Simulation summary

mBJ predicts that SnAl<sub>2</sub>Ga<sub>2</sub>O<sub>8</sub> in C2/m (ε_[001] = +2%, uniaxial) has a harmonic mean of the directional hole effective masses of 3.175 mₑ.
CHGNet 0.3.0 (machine-learned potential) gives TaFeBa<sub>2</sub>O<sub>6</sub> in P4/mmm (remark: not the ground state) a bulk modulus B<sub>0</sub> of 126 GPa.
PET-OMat-S (machine-learned potential) gives CrMo<sub>2</sub>WN<sub>4</sub> in P3m1 an elastic stiffness c44 of 177.8 GPa.
DFT-PBEsol gives a 2D form of HfS<sub>2</sub> a conduction band minimum below the vacuum level of 5.18 eV.